First-principles data

At the PBE level, RbSrLaMoO6 in F-43m shows a mean electron mass of 0.74 electron masses.